DFT results

Formula & Symmetry & Functional & Remark & Mean electron mass [electron masses] \\
\hline
Fr3Cs2HBr4 & C2/m & DFT-PBEsol & - & 0.59 \\
cubic Li$_{3}$OI & Pm$\bar{3}$m & WC & - & 0.33 \\
trigonal SrInGeH & P3m1 & DFT (r2SCAN) & - & 0.26 \\
Rb3ICl2F6 & C2/m & DFT-PBEsol & - & 1.09 \\
NaTaF6 & Fm-3m & DFT (r2SCAN) & doubtful & 7.57 \\
RbPbIrH6 & F-43m & DFT-PBEsol & - & 0.57 \\
Sr2MnHgO2Se2 & Cm & r2SCAN+rVV10 & - & 0.23 \\
orthorhombic Li$_{3}$Ti$_{3}$Ir$_{3}$Sn$_{2}$Si & Imm2 & r2SCAN+D3(BJ)-ATM & doubtful & 0.91 \\
rhombohedral LiLuSiCO$_{6}$ & R3 & DFT (r2SCAN) & - & 0.92 \\
In2Si2S3O3 & P1 & optB88-vdW & - & 0.54 \\
orthorhombic Y$_{2}$S$_{2}$Se & Immm & TASK & - & 0.54 \\
tetragonal ScAg$_{2}$GaS$_{4}$ & I$\bar{4}$ & r2SCAN+D3(BJ)-ATM & - & 0.92 \\
monoclinic CsRbAuP & P2$_{1}$/m & AK13 & - & 0.49 \\
rhombohedral Mg$_{4}$ZnO$_{5}$ & R$\bar{3}$m & mBJ & - & 0.49 \\
rhombohedral Co$_{4}$As$_{4}$SeS$_{3}$ & R3 & TASK & - & 3.19 \\
cubic LiTiPdIn & F$\bar{4}$3m & AM05 & - & 1.73 \\